Calculated properties

formula	case	theory	mean length of the Zr–Cl bonds [angstrom]	average zirconium–hydroxide bond distance [angstrom]	⟨r(Zr–OH2)⟩ [angstrom]	number of hydrogen bonds donated to outer-sphere water molecules	number of hydrogen bonds accepted from outer-sphere water molecules
[ZrCl2(OH)2(H2O)2]⁰(aq)	six-coordinate octahedral, total spin 0	B3LYP-D4/C-PCM with 12 explicit outer waters	2.522	1.988	2.280	6	4